First-principles data

HfZrSe4 (space group P2/c) | rev-vdW-DF2 | mean atomic volume 25 Å³ per atom